{"compound": "Na3SbO4", "space_group": "P2/c", "system": "electrons", "method": "HSE06 with spin–orbit coupling", "maximum power factor divided by relaxation time at 300 K [×10¹⁰ W/(m K² s)]": 2.6, "maximum power factor divided by relaxation time at 600 K [×10¹⁰ W/(m K² s)]": 7.2, "maximum power factor divided by relaxation time at 900 K [×10¹⁰ W/(m K² s)]": 13}
{"compound": "MnAsSe4", "space_group": "No. 12", "method": "r²SCAN+rVV10", "mean on-site interatomic force constant (IFC) for Mn [N/m]": 177, "mean on-site interatomic force constant (IFC) for As [N/m]": 116, "mean on-site interatomic force constant (IFC) for Se [N/m]": 102}
{"compound": "Yb(OH)2Cl", "space_group": "P21/m", "method": "DFT-HSE06", "electronic part of the relative permittivity (ε_el)": 3.29, "refraction index": 1.81, "n_max − n_min": 0.073, "electronic zero-frequency reflectivity R(0)": 0.084, "electronic polarizability volume [Å³ per formula unit]": 7.00}
{"compound": "Ba2InO3Br", "space_group": "No. 129", "method": "DFT-r2SCAN", "centroid of the Ba-projected phonon DOS [cm-1]": 100, "centroid of the In-projected phonon DOS [cm-1]": 174, "centroid of the O-projected phonon DOS [cm-1]": 320, "centroid of the Br-projected phonon DOS [cm-1]": 100}